Computed values

TaTiSi4 (No. 22), 2.5 GPa by vdW-DF2 -> DOS within ~0.2 eV of E_F 0.283 states/eV per atom
Zr2SnO3 (No. 187), keeping the Zr2GeO3 lattice by DFT (PBEsol) -> DOS within ~0.2 eV of E_F 0.446 states/eV per atom
RuCo2Si6 (No. 71), 7.5 GPa by DFT (PBEsol) -> DOS within ~0.2 eV of E_F 0.421 states/eV per atom
1T-titanium(IV) selenide (No. 164) by PBE+D3(BJ) -> DOS within ~0.2 eV of E_F 0.312 states/eV per atom, Fermi velocity averaged over the Fermi surface 4.195 10⁵ m/s
BiRuO3 (R3c) by r2SCAN meta-GGA -> DOS within ~0.2 eV of E_F 0.614 states/eV per atom
orthorhombic nickel monosilicide (No. 62), uniaxial strain ∥ [010]: +1% by DFT (PBE) -> DOS within ~0.2 eV of E_F 0.253 states/eV per atom, ΔE vs. the undeformed cell 0.395 meV per atom, uniaxial stress σ (positive in tension) 1.016 GPa
NiAs-type chromium monoantimonide by DFT (PBE) -> DOS within ~0.2 eV of E_F 0.563 states/eV per atom, Fermi velocity averaged over the Fermi surface 4.640 10⁵ m/s, spin polarization ratio near the Fermi energy 30.72 %, largest atomic spin magnetic moment 2.843 μB [measured: ordered moment 2.8 μB (NiAs type, for Cr, neutron diffraction)]
LaTe3 (lanthanum tritelluride), sheet by DFT (PBE) -> DOS within ~0.2 eV of E_F 0.218 states/eV per atom
6R-CaSi2 (R-3m) by LAK -> DOS within ~0.2 eV of E_F 0.127 states/eV per atom
CdO (cadmium monoxide) (No. 129) by r²SCAN+rVV10 (remark: doubtful) -> DOS within ~0.2 eV of E_F 0.104 states/eV per atom
Heusler Ru2FeSi by DFT-LDA (remark: doubtful) -> DOS within ~0.2 eV of E_F 0.896 states/eV per atom
Re3Ir (No. 139), (001)-plane biaxial strain: -1% by MS2 -> DOS within ~0.2 eV of E_F 0.720 states/eV per atom, Fermi velocity averaged over the Fermi surface 5.810 10⁵ m/s
Cs3Sb (P63/mmc) by DFT (PBE) (remark: doubtful) -> DOS within ~0.2 eV of E_F 0.269 states/eV per atom
Pd2Ge (No. 194) by DFT (PBEsol) -> DOS within ~0.2 eV of E_F 0.513 states/eV per atom
VO2 (vanadium(IV) oxide) (No. 225) by DFT-LDA -> DOS within ~0.2 eV of E_F 0.635 states/eV per atom, Fermi velocity averaged over the Fermi surface 1.509 10⁵ m/s, spin polarization ratio near the Fermi energy 99.99 %, G_H 119.8 GPa, VRH Young's modulus 317.9 GPa, C11 637.6 GPa
ZrPtSi2 (No. 31), (010) in-plane biaxial strain of +2.4%, no out-of-plane cell relaxation by DFT (PBE) -> DOS within ~0.2 eV of E_F 0.325 states/eV per atom, ΔE vs. the undeformed cell 19.19 meV per atom, mean biaxial stress (tension positive) 7.523 GPa